Computed values

ωB97M-V//r2SCAN+rVV10 run on α-cristobalite SiO2(101) with 4.9 single silanols per nm², etch step (*O)SiF3 + HF(g) + H2O(g) → *OH + H2O(g) + SiF4(g) (HF breaking the last Si-O back bond, with H2O as the proton's relay; once the site has reacted with 2 HF), 1.63 nm² cell (remark: not checked against measurements) finished: co-adsorption energy of both molecules before reaction (negative if bound) = -1.17 eV, reaction energy (from the separated reactants to the separated products) = -0.06 eV, reaction energy (from the separated reactants to the separated products, at the best site found) = -0.13 eV, reaction energy (from the separated reactants to the adsorbed products, before desorption) = -1.01 eV, desorption energy of both gaseous products = 0.94 eV
dielectric-dependent range-separated hybrid r2SCAN run on MoS2 (2H, freestanding monolayer, 2% biaxial tension) with F in place of one S atom (remark: a charge is only barely stable; such values missed their lab check) finished: transition level above valence band (0/-1) = 2.19 eV, transition level below conduction band (0/-1) = 0.05 eV, transition level relative to the vacuum level (0/-1) = -4.32 eV
r2SCAN+rVV10 run on BN [No. 194], layered hexagonal structure, in shear on (0001) along [1-100], other stresses relaxed finished: distance between the B-N neighbours that the load stretches most (at 8.2% shear strain) = 1.443 Å, distance between the B-N neighbours that the load stretches most (at 8.8% shear strain) = 1.443 Å, distance between the B-N neighbours that the load stretches most (at 9.6% shear strain) = 1.443 Å, distance between the B-N neighbours that the load stretches most (at 10.5% shear strain) = 1.443 Å
PBEsol ΔSCF on r2SCAN+rVV10 geometries run on bare diamond(100), with symmetric dimers (2×1), N atom (in C8H23HfN4; bonded to 2 C and Hf; N-C 1.45 Å, N-Hf 2.03 Å) of reacted Hf(NMe2)4 (split into C8H23HfN4 (on C) and H (on C)), coverage 0.99 per nm² (remark: not checked against measurements; other products may be lower) finished: core-level N 1s binding-energy shift (relative to N bonded to 2 C and Hf in gaseous Hf(NMe2)4) = 0.40 eV
HSE06 on r2SCAN geometries run on a-InGaZnO (In:Ga:Zn = 1:4:1), Ga atom (bonded to 5 O; 3.52 Å from the defect) at interstitial H (charge +1; as a hydroxyl; nearest metals Ga at 2.2 Å, Zn at 2.4 Å, Ga at 2.7 Å, In at 2.8 Å and In at 2.9 Å) (remark: such values missed their lab check; a learned potential made the glass) finished: quadrupole coupling C_Q of ⁷¹Ga = -11.8 MHz
HSE06 ΔSCF on r2SCAN+rVV10 geometries run on monoclinic HfO2(001) hydroxylated to 7.6 bridged OH groups/nm², surface O atom (bonded to H and 2 Hf, and to Al of the adsorbate; 0.1 Å above the adsorbate-free surface's top heavy atom) beside the adsorbed product of the step O-H* + AlCl3 → O-AlCl2* + HCl, coverage 0.95 per nm² (remark: its lab check passed, but had no case like this; the product may have lower forms) finished: core-level O 1s binding energy (from the vacuum level of the adsorbate-free surface, calibrated to one measured line) = 537.44 eV, core-level O 1s binding-energy shift (relative to the substrate's own line) = 2.13 eV
RPBE//r2SCAN+rVV10 run on Br-substituted rutile SnO2(110) (initially bare, 3.1 O/nm² replaced, 2 Br per O), reaction O(surface) + 2 HBr(g) → 2 Br(surface) + H2O(g), 1.29 nm² cell (remark: not checked against measurements; sensitive to the slab's thickness) finished: mean reaction energy (from zero up to this coverage) = -1.12 eV, mean reaction energy (from 2.3 per nm² up to this coverage) = -0.26 eV
r2SCAN+rVV10//rev-vdW-DF2 run on CH3CH(CH3)OH* → CH3CH(CH3)O* + H* on acac-precovered Mo(110) (2.3 acac/nm²), 1.75 nm² cell, acac: acetylacetonate (remark: the same calculation in rev-vdW-DF2 missed its lab check on clean surfaces' barriers; the layer has a lower arrangement that the search missed) finished: activation barrier from the adsorbed reactant = 0.27 eV
RPBE ΔSCF on r2SCAN+rVV10 geometries run on pristine tungsten (110) substrate, F atom (bonded to H, and to W of the surface) of intact adsorbed HF, coverage 0.88 per nm² (remark: not checked against measurements; at best metastable, as a reacted form is lower) finished: core-level F 1s binding-energy shift (relative to F bonded to H in gaseous HF, after adding the adsorbate-free surface's work function) = -3.47 eV
r2SCAN meta-GGA run on wurtzite AlN, complex formed by a silicon-on-aluminum substitution and an yttrium-on-aluminum substitution (Si_{Al}–Y_{Al}), charge +1 (remark: such values missed their lab check, which had only other elements) finished: initial-state Al 2p binding-energy shift from the perfect crystal (one atom 3.5 Å from the defect's centre, the lower in value of 2 sorts there) = 0.34 eV, initial-state Al 2p binding-energy shift from the perfect crystal (one atom 3.5 Å from the defect's centre, the higher in value of 2 sorts there) = 0.63 eV, initial-state Al 2p binding-energy shift from the perfect crystal (one atom 4.0 Å from the defect's centre) = 0.60 eV, initial-state Al 2p binding-energy shift from the perfect crystal (mean over 3 atoms 4.1 Å from the defect's centre) = 0.61 eV, initial-state Al 2p binding-energy shift from the perfect crystal (one atom 4.2 Å from the defect's centre) = 0.29 eV, initial-state Al 2p binding-energy shift from the perfect crystal (one atom 4.7 Å from the defect's centre) = 0.45 eV
r2SCAN meta-GGA run on Mo2C [No. 60], dissolved Sn, rich limits set by the pure elements or spontaneous vacancies, ignoring other compounds (remark: not checked against measurements) finished: equilibrium activation energy of diffusion as an interstitial, from its most stable site (Mo-rich) = 5.31 eV, equilibrium activation energy of diffusion as an interstitial, from its most stable site (C-rich) = 5.56 eV
DFT (PBEsol) run on non-crystalline Ti36Si24C40, melt-quenched (remark: some light atoms bonded to each other; not fully relaxed; a learned potential made the glass) finished: density of states at the Fermi level = 0.40 states/(eV atom)
rev-vdW-DF2 run on the reaction Al(C2H5)2(CH3O)* → Al(C2H5)(CH3O)* + C2H5* on Al-terminated D023-ZrAl3(110) (remark: this method puts whole depositions too far uphill) finished: reaction energy (each species adsorbed separately) = -0.16 eV
r2SCAN+rVV10 run on O-deficient monoclinic HfO2 (P21/c) with 1.56% of O sites vacant and uncompensated, clamped to the polar phase's (001) plane at 0% biaxial strain, in its own lowest orientation, Hf32O63 cell (remark: not checked against measurements) finished: energy relative to the polar Pca21 film = -33.7 meV per formula unit
ωB97M-V//r2SCAN+rVV10 with a CCSD(T) cluster correction run on Si3N4(0001) (β phase) covered by NH2 at 6.0 per nm² and NH at 6.0 per nm², etch step (*N)2(*NH)SiF + HF(g) → (*N)2SiF2···*NH2 (HF adding across the Si-N back bond (to *NH)), 1.50 nm² cell (remark: not checked against measurements) finished: adsorption energy before reaction (negative if bound) = -0.64 eV, reaction energy (from the separated reactants to the product) = 0.32 eV
HSE06 hybrid DFT run on monoclinic Ga2O3, complex formed by a calcium-on-gallium substitution and a missing oxygen atom (Ca_{Ga}–v_{O}), charge 0, spin 1/2, on the O site with 3 Ga at a mean 1.91 Å and the Ga site with 6 O at a mean 2.00 Å, about C1 symmetry, nucleus: Ca with 5 O at 2.14 to 2.31 Å, part of the defect, 3.21 Å from the atom with the most spin (remark: this charge is never the stable one) finished: quadrupole coupling eQVzz/h of ⁴³Ca = -6.91 MHz, field-gradient asymmetry η = 0.31, net spin on the atom (in its Voronoi cell) = 0.095 electrons, net s spin on the atom (in its PAW sphere) = 0.012 electrons, net p spin on the atom (in its PAW sphere) = 0.005 electrons, net d spin on the atom (in its PAW sphere) = 0.014 electrons
r2SCAN meta-GGA run on corundum (Al2O3), aluminum interstitial (Al_{i}), net spin 1 μB at charge +2 and 0 μB at charge +1 (remark: one charge is never the lowest (negative U); such values missed their lab check) finished: relaxation energy (charge +2, from the geometry of charge +1) = 1.87 eV, Huang Rhys factor (charge +2, from the geometry of charge +1) = 28, effective phonon energy (charge +2, along the +2/+1 configuration coordinate) = 62 meV, relaxation energy (charge +1, from the geometry of charge +2) = 1.55 eV, Huang Rhys factor (charge +1, from the geometry of charge +2) = 23, effective phonon energy (charge +1, along the +2/+1 configuration coordinate) = 61 meV
r2SCAN+rVV10 with HSE06 band edges run on cristobalite-like GeSe2 [No. 122], palladium-on-germanium substitution (Pd_{Ge}), with the pure elements as reservoirs (remark: not checked against measurements) finished: formation energy with Fermi level in mid gap = 1.71 eV, most stable charge with Fermi level in mid gap = -1 e
ωB97X-D3(BJ) run on reactant complex (RC) of the protolysis Sn(CH3)F3(g) + HF(g) → SnF4(g) + CH4(g), singlet finished: entropy at 298 K and 1 bar relative to the separated reactants = -112.2 J/(mol K), total Hirshfeld charge on the first reactant's atoms = -0.01 e
HISS run on regular Zr–O bond near the interface of orthorhombic-phase Hf0.5Zr0.5O2(100) on amorphous SiO2, 0.6 Å into the orthorhombic Hf0.5Zr0.5O2 from interface 1, total charge 0, reaction: Zr-O + H2 → Zr-H + H-O (remark: one path at one site in one model; not checked against measurements) finished: forward barrier = 1.57 eV, reverse barrier = 0.94 eV, reaction energy (final less initial state) = 0.64 eV
DLPNO-CCSD(T)/CBS//B3LYP-D4 plus ωB97M-V/SMD solvation run on the aqueous cleavage of the Si-C bond of SiF3-C≡CH (a cluster model of a low-k film, as made or after a plasma) by acid hydrolysis with H3O⁺, 3 further explicit waters, etchant at 1 mol/L, an alternative to the lowest path found, associative path (remark: this method missed its lab check; probably too high, as the hydronium must stay beside the bond) finished: Gibbs energy barrier at 25 °C (largest rise from the reactants or any minimum reached first) = 146.8 kJ/mol
r2SCAN meta-GGA run on amorphous ternary oxide containing indium and gallium in a mole ratio of 2 to 1, O atom (bonded to 2 In and 1 Ga; 3.72 Å from the defect) at an O vacancy holding one H (charge -1; as H on metal; the missing O was bonded to 2 In and 2 Ga; nearest metals In at 1.9 Å, Ga at 1.9 Å, Ga at 2.1 Å, In at 2.6 Å and Ga at 3.5 Å) (remark: such values missed their lab check; a learned potential made the glass; metals trap two of the electrons, and in HSE06 such forms are almost never as stable as charge +1) finished: quadrupole coupling C_Q of ¹⁷O = 4.77 MHz, field-gradient asymmetry η = 0.13
r2SCAN-D4/SMD//B3LYP-D4 run on the aqueous cleavage of the Si-O bond of Si(OH)2F-OH by HF2⁻ with NH4⁺, 3 further explicit waters, etchant at 1 mol/L, its parts already together, associative path (remark: this method missed its lab check; the change with temperature is unreliable) finished: log10 of the Eyring rate per bond in s⁻¹ (80 °C, 1 mol/L of preassociated etchant) = 7.7
r2SCAN+rVV10 on r2SCAN geometries run on Cu [No. 225], cleavage through a sheet of Mn on Cu sites in the (111) plane, 18.09 Mn per nm² or 1 per primitive cell of the plane, neutral cell, cut between atomic planes 2.06 Å apart (remark: not checked against measurements) finished: change in the rigid work of separation per Mn atom (from the pure crystal's) = 0.09 eV, peak traction (in rigid separation, estimated at r2SCAN's peak opening) = 25.5 GPa, relative change in the peak traction (from the pure crystal's, estimated at r2SCAN's peak opening) = 6.1 %